When Mo(NMe2)4 adsorbed on bare Mo(110) (molecularly adsorbed at 0.89 per nm²) is calculated with rev-vdW-DF2 (remark: partly dissociated, with a bond stretched by over 18%), the shortest bond from adsorbate Mo to surface Mo is 2.58 Å.